In2GaN2As (space group P3m1) / PET-OMat-S (machine-learned potential) / energy of formation: 0.0 eV per atom
KSbTe2 (space group C2/c) / r²SCAN / lowest optical phonon at the zone centre (negative if imaginary): 28.24 cm⁻¹ / mean lattice thermal conductivity at 300 K: 0.604 W/(m K) / mean lattice thermal conductivity at 300 K with a single isotope of each element: 0.606 W/(m K)
MgTe (space group Fm-3m) / SevenNet-0 (machine-learned potential) / energy of formation: -0.8 eV per atom [lab value: MgTe (wurtzite, P63mc): formation enthalpy = -209.3 kJ/mol (298 K)]
Y2AsN (space group P4/mmm) / HISS / calculated band gap: 0.0 eV